Computed values

prereaction complex for gas-phase formation of Rh(CH3O)3F3 and HF from Rh(CH3O)2F4 and CH3OH by protonolysis, quartet state
functional: ωB97X-D3(BJ)
length of the Rh–F bond that is cleaved in the reaction: 2.09 angstrom
Mayer bond order of the reaction's scissile Rh–F bond: 0.34
length of the H–O bond that is cleaved in the reaction: 1.34 angstrom
Mayer bond order of the reaction's scissile H–O bond: 0.34
Rh–O distance (bond formed in the reaction): 3.69 angstrom
Rh-O Mayer bond order (bond formed by the reaction): 0.00

the transition state of the gas-phase protolysis RhF6 + CH3OH → Rh(CH3O)F5 + HF, quartet path
functional: ωB97X-D3(BJ)
remark: a structure keeps a stray imaginary mode
breaking rhodium–fluorine bond distance: 2.38 angstrom
Mayer bond order of the breaking Rh–F bond: 0.28
breaking hydrogen–oxygen bond distance: 3.43 angstrom
Mayer bond order of the breaking H–O bond: 0.00
length of the developing rhodium–oxygen bond: 2.90 angstrom
BO_Mayer(Rh–O) of the forming bond: 0.12